r²SCAN+rVV10 gives monoclinic BaLaTe₄ in C2/m a largest phonon frequency in the Brillouin zone of 182 cm⁻¹, a mean phonon frequency of 88 cm⁻¹, a Debye temperature θD from the average phonon frequency of 168 K, a largest phonon band gap of 32 cm⁻¹, a zero-point vibrational energy of 16.3 meV per atom and a specific heat capacity at constant volume cV (T = 298 K) of 0.187 J g⁻¹ K⁻¹.

r2SCAN predicts that orthorhombic SrTcO₃ in Pnma has a largest phonon frequency in the Brillouin zone of 781 cm⁻¹, a mean phonon frequency of 323 cm⁻¹, a Debye temperature θD from the average phonon frequency of 619 K, a largest phonon band gap of 85 cm⁻¹, a zero-point vibrational energy of 60.0 meV per atom and a specific heat capacity at constant volume cV (T = 298 K) of 0.427 J g⁻¹ K⁻¹.

r2SCAN gives GaTi4N3 in P63/mmc (remark: may be too low, without LO-TO splitting) a largest phonon frequency in the Brillouin zone of 626 cm⁻¹.

r2SCAN predicts that BaPtGe3 in I4mm has a largest phonon frequency in the Brillouin zone of 225 cm⁻¹, a mean phonon frequency of 128 cm⁻¹, a Debye temperature θD from the average phonon frequency of 245 K, a largest phonon band gap of 0 cm⁻¹, a zero-point vibrational energy of 23.7 meV per atom and a specific heat capacity at constant volume cV (T = 298 K) of 0.219 J g⁻¹ K⁻¹.

r2SCAN gives Ba2MgGe2O7 in P-421m a largest phonon frequency in the Brillouin zone of 853 cm⁻¹, a highest zone-centre LO frequency of 853 cm⁻¹, a mean phonon frequency of 346 cm⁻¹, a Debye temperature θD from the average phonon frequency of 664 K, a largest phonon band gap of 155 cm⁻¹ and a zero-point vibrational energy of 64.4 meV per atom.

r²SCAN+rVV10 gives tetragonal Cs₄USe₅ in I4 a largest phonon frequency in the Brillouin zone of 235 cm⁻¹, a highest zone-centre LO frequency of 235 cm⁻¹, a mean phonon frequency of 92 cm⁻¹, a Debye temperature θD from the average phonon frequency of 177 K, a largest phonon band gap of 46 cm⁻¹ and a zero-point vibrational energy of 17.1 meV per atom.

r²SCAN+U gives monoclinic KNiAl₂(PO₄)₃·2H₂O in C2/c a largest phonon frequency in the Brillouin zone of 3575 cm⁻¹, a highest zone-centre LO frequency of 3575 cm⁻¹, a mean phonon frequency of 691 cm⁻¹, a Debye temperature θD from the average phonon frequency of 1325 K, a largest phonon band gap of 1792 cm⁻¹ and a zero-point vibrational energy of 128.4 meV per atom.

r2SCAN predicts that verneite (Na₂Ca₃Al₂F₁₄) has a largest phonon frequency in the Brillouin zone of 685 cm⁻¹, a highest zone-centre LO frequency of 685 cm⁻¹, a mean phonon frequency of 299 cm⁻¹, a Debye temperature θD from the average phonon frequency of 573 K, a largest phonon band gap of 72 cm⁻¹ and a zero-point vibrational energy of 55.5 meV per atom.

r²SCAN+rVV10 predicts that tetragonal CsTl₂CdCl₅ in I4/mcm has a largest phonon frequency in the Brillouin zone of 290 cm⁻¹, a highest zone-centre LO frequency of 290 cm⁻¹, a mean phonon frequency of 101 cm⁻¹, a Debye temperature θD from the average phonon frequency of 193 K, a largest phonon band gap of 101 cm⁻¹ and a zero-point vibrational energy of 18.7 meV per atom.

r²SCAN+rVV10 predicts that Ba2Sr2As2O in I4/mmm has a largest phonon frequency in the Brillouin zone of 422 cm⁻¹, a highest zone-centre LO frequency of 362 cm⁻¹, a mean phonon frequency of 133 cm⁻¹, a Debye temperature θD from the average phonon frequency of 255 K, a largest phonon band gap of 70 cm⁻¹ and a zero-point vibrational energy of 24.7 meV per atom.

r2SCAN gives Y2MgIrO6 in P21/c a largest phonon frequency in the Brillouin zone of 689 cm⁻¹, a mean phonon frequency of 350 cm⁻¹, a Debye temperature θD from the average phonon frequency of 671 K, a largest phonon band gap of 13 cm⁻¹, a zero-point vibrational energy of 65.0 meV per atom and a specific heat capacity at constant volume cV (T = 298 K) of 0.394 J g⁻¹ K⁻¹.

r²SCAN+rVV10 predicts that orthorhombic Cs₂Se in Pnma has a largest phonon frequency in the Brillouin zone of 141 cm⁻¹, a highest zone-centre LO frequency of 141 cm⁻¹, a mean phonon frequency of 65 cm⁻¹, a Debye temperature θD from the average phonon frequency of 125 K, a largest phonon band gap of 0 cm⁻¹ and a zero-point vibrational energy of 12.1 meV per atom.

r2SCAN predicts that TlAg2AsS4 in I222 has a largest phonon frequency in the Brillouin zone of 408 cm⁻¹, a highest zone-centre LO frequency of 408 cm⁻¹, a mean phonon frequency of 156 cm⁻¹, a Debye temperature θD from the average phonon frequency of 300 K, a largest phonon band gap of 94 cm⁻¹ and a zero-point vibrational energy of 29.0 meV per atom.

r²SCAN+rVV10 predicts that rhombohedral TlErSe₂ in R3̄m has a largest phonon frequency in the Brillouin zone of 201 cm⁻¹, a highest zone-centre LO frequency of 201 cm⁻¹, a mean phonon frequency of 103 cm⁻¹, a Debye temperature θD from the average phonon frequency of 197 K, a largest phonon band gap of 7 cm⁻¹ and a zero-point vibrational energy of 19.1 meV per atom.

r²SCAN+U+rVV10 gives rhombohedral CuMn₃O₈ in R3̄m (remark: has imaginary modes; may be too low, without LO-TO splitting) a largest phonon frequency in the Brillouin zone of 647 cm⁻¹.

r2SCAN predicts that hexagonal Mn₃Sn in P6₃/mmc has a largest phonon frequency in the Brillouin zone of 234 cm⁻¹, a mean phonon frequency of 153 cm⁻¹, a Debye temperature θD from the average phonon frequency of 294 K, a largest phonon band gap of 0 cm⁻¹, a zero-point vibrational energy of 28.5 meV per atom and a specific heat capacity at constant volume cV (T = 298 K) of 0.335 J g⁻¹ K⁻¹.

r²SCAN+rVV10 predicts that trigonal GaSiAsSe in P3m1 has a largest phonon frequency in the Brillouin zone of 450 cm⁻¹, a mean phonon frequency of 209 cm⁻¹, a Debye temperature θD from the average phonon frequency of 400 K, a largest phonon band gap of 75 cm⁻¹, a zero-point vibrational energy of 38.8 meV per atom and a specific heat capacity at constant volume cV (T = 298 K) of 0.357 J g⁻¹ K⁻¹.

r2SCAN predicts that AgPtF6 in P-1 (remark: may be too low, without LO-TO splitting) has a largest phonon frequency in the Brillouin zone of 599 cm⁻¹.

r²SCAN+U+rVV10 gives triclinic V₂Te₂O₇F₂ in P1̄ a largest phonon frequency in the Brillouin zone of 1025 cm⁻¹, a highest zone-centre LO frequency of 1025 cm⁻¹, a mean phonon frequency of 366 cm⁻¹, a Debye temperature θD from the average phonon frequency of 702 K, a largest phonon band gap of 142 cm⁻¹ and a zero-point vibrational energy of 68.1 meV per atom.

r2SCAN predicts that tetragonal SmMnSbO in P4/nmm has a largest phonon frequency in the Brillouin zone of 523 cm⁻¹, a highest zone-centre LO frequency of 500 cm⁻¹, a mean phonon frequency of 198 cm⁻¹, a Debye temperature θD from the average phonon frequency of 381 K, a largest phonon band gap of 65 cm⁻¹ and a zero-point vibrational energy of 36.9 meV per atom.

r²SCAN+U gives orthorhombic CaFe₄O₆ in Cmcm a largest phonon frequency in the Brillouin zone of 679 cm⁻¹, a mean phonon frequency of 316 cm⁻¹, a Debye temperature θD from the average phonon frequency of 606 K, a largest phonon band gap of 0 cm⁻¹, a zero-point vibrational energy of 58.7 meV per atom and a specific heat capacity at constant volume cV (T = 298 K) of 0.620 J g⁻¹ K⁻¹.

r²SCAN+rVV10 predicts that tetragonal SrGaAlSe₄ in P4/nbm has a largest phonon frequency in the Brillouin zone of 419 cm⁻¹, a highest zone-centre LO frequency of 419 cm⁻¹, a mean phonon frequency of 167 cm⁻¹, a Debye temperature θD from the average phonon frequency of 321 K, a largest phonon band gap of 67 cm⁻¹ and a zero-point vibrational energy of 31.1 meV per atom.

r2SCAN gives B20 PtAl a largest phonon frequency in the Brillouin zone of 375 cm⁻¹, a mean phonon frequency of 200 cm⁻¹, a Debye temperature θD from the average phonon frequency of 384 K, a largest phonon band gap of 105 cm⁻¹, a zero-point vibrational energy of 37.2 meV per atom and a specific heat capacity at constant volume cV (T = 298 K) of 0.205 J g⁻¹ K⁻¹.

r2SCAN predicts that AgBi2S3Cl in P21/m has a largest phonon frequency in the Brillouin zone of 307 cm⁻¹, a highest zone-centre LO frequency of 307 cm⁻¹, a mean phonon frequency of 136 cm⁻¹, a Debye temperature θD from the average phonon frequency of 261 K, a largest phonon band gap of 0 cm⁻¹ and a zero-point vibrational energy of 25.3 meV per atom.

r²SCAN+rVV10 gives Na3Sr3GaP4 in P63mc a largest phonon frequency in the Brillouin zone of 329 cm⁻¹, a highest zone-centre LO frequency of 329 cm⁻¹, a mean phonon frequency of 165 cm⁻¹, a Debye temperature θD from the average phonon frequency of 317 K, a largest phonon band gap of 0 cm⁻¹ and a zero-point vibrational energy of 30.8 meV per atom.

r2SCAN gives bodieite (Bi₂(SO₄)(TeO₃)₂) a largest phonon frequency in the Brillouin zone of 1152 cm⁻¹, a highest zone-centre LO frequency of 1152 cm⁻¹, a mean phonon frequency of 370 cm⁻¹, a Debye temperature θD from the average phonon frequency of 711 K, a largest phonon band gap of 201 cm⁻¹ and a zero-point vibrational energy of 68.9 meV per atom.

r²SCAN+rVV10 predicts that CrGeTe3 in R-3 (remark: may be too low, without LO-TO splitting) has a largest phonon frequency in the Brillouin zone of 295 cm⁻¹.

r2SCAN predicts that YMnGe in Pnma has a largest phonon frequency in the Brillouin zone of 227 cm⁻¹, a mean phonon frequency of 154 cm⁻¹, a Debye temperature θD from the average phonon frequency of 295 K, a largest phonon band gap of 0 cm⁻¹, a zero-point vibrational energy of 28.6 meV per atom and a specific heat capacity at constant volume cV (T = 298 K) of 0.329 J g⁻¹ K⁻¹.

r2SCAN predicts that orthorhombic Bi(SeO₃)Cl in Pnma has a largest phonon frequency in the Brillouin zone of 833 cm⁻¹, a mean phonon frequency of 285 cm⁻¹, a Debye temperature θD from the average phonon frequency of 547 K, a largest phonon band gap of 88 cm⁻¹, a zero-point vibrational energy of 53.0 meV per atom and a specific heat capacity at constant volume cV (T = 298 K) of 0.331 J g⁻¹ K⁻¹.

r2SCAN predicts that tetragonal SrCaCu₂F₈ in I4̄ has a largest phonon frequency in the Brillouin zone of 544 cm⁻¹, a highest zone-centre LO frequency of 544 cm⁻¹, a mean phonon frequency of 246 cm⁻¹, a Debye temperature θD from the average phonon frequency of 471 K, a largest phonon band gap of 24 cm⁻¹ and a zero-point vibrational energy of 45.7 meV per atom.

r2SCAN gives La2MgPdO6 in R-3 a largest phonon frequency in the Brillouin zone of 697 cm⁻¹, a highest zone-centre LO frequency of 694 cm⁻¹, a mean phonon frequency of 328 cm⁻¹, a Debye temperature θD from the average phonon frequency of 629 K, a largest phonon band gap of 68 cm⁻¹ and a zero-point vibrational energy of 60.9 meV per atom.

r2SCAN gives hexagonal ThPdIn in P6̄2m a largest phonon frequency in the Brillouin zone of 187 cm⁻¹, a mean phonon frequency of 103 cm⁻¹, a Debye temperature θD from the average phonon frequency of 197 K, a largest phonon band gap of 21 cm⁻¹, a zero-point vibrational energy of 19.1 meV per atom and a specific heat capacity at constant volume cV (T = 298 K) of 0.161 J g⁻¹ K⁻¹.